Compound, Space group, Method, Magnetic moment per atom [Bohr magnetons per atom]
NpLa₂Rb₂S₆, "C2/m, #12", r2SCAN+rVV10, 0.27